Simulation summary

When hexagonal Y₃AuAl₃Ge₂ [P6̄2m] is calculated with PBEsol, the density of states within about 0.2 eV of the Fermi level is 0.498 states/eV per atom, the shear modulus (Hill average) is 46.83 GPa, the Young's modulus (Hill average) is 119.9 GPa, the elastic constant C11 is 128.9 GPa, the elastic constant C12 is 72.61 GPa and the elastic constant C13 is 60.41 GPa.

When monoclinic tungsten diarsenide [C2/m] is calculated with r2SCAN, the density of states within about 0.2 eV of the Fermi level is 0.360 states/eV per atom.

When the (101̄0) face of hexagonal Ti₂GaN [P6₃/mmc] (slab thickness = 12.9 Å) is calculated with PBEsol, the density of states within about 0.2 eV of the Fermi level is 0.690 states/eV per atom.

We ran HSE06 on trigonal PtNi₂Cu₃ [P3m1] and found that its density of states within about 0.2 eV of the Fermi level is 0.298 states/eV per atom, its spin polarisation near the Fermi level is -18.71 % and its largest spin moment on one atom is 1.163 μB.

When a thin (010)-oriented layer of Y₇Pd₂S₂ (≈15-Å-thick layer with the outermost Y substituted by Bi, indices in the ordered crystal's lattice basis) is calculated with SG4, the density of states within about 0.2 eV of the Fermi level is 1.016 states/eV per atom.

When the (110) face of monoclinic TaMo₂Si₆ [C2/m] (slab thickness = 8.5 Å) is calculated with BEEF-vdW, the density of states within about 0.2 eV of the Fermi level is 0.458 states/eV per atom.

When the (001) face of orthorhombic NbAu₂ [Cmcm] (slab thickness = 7.2 Å) is calculated with r2SCAN, the density of states within about 0.2 eV of the Fermi level is 0.655 states/eV per atom.

When the (112̄0) face of rhombohedral La₂Zr₃Zn₂ [R3m] (slab thickness = 5.1 Å) is calculated with vdW-DF-cx, the density of states within about 0.2 eV of the Fermi level is 1.278 states/eV per atom.

When orthorhombic YScGe₂ [Pmc2₁] is calculated with PBEsol, the density of states within about 0.2 eV of the Fermi level is 0.479 states/eV per atom.

We ran HSE06 on the (112̄0) face of rhombohedral PdAuBi₆ [R3̄] (slab thickness = 7.0 Å) and found that its density of states within about 0.2 eV of the Fermi level is 0.236 states/eV per atom.

When a thin (001)-oriented layer of calcium ruthenium trioxide (approximately 8 Å thick, with Se on the outermost O sites) is calculated with LDA, the density of states within about 0.2 eV of the Fermi level is 0.725 states/eV per atom, the spin polarisation near the Fermi level is 0.68 % and the largest spin moment on one atom is 0.253 μB.

When the (111) face of cubic VCr [Fd3̄m] (slab thickness = 6.6 Å) is calculated with r²SCAN+rVV10, the density of states within about 0.2 eV of the Fermi level is 0.957 states/eV per atom.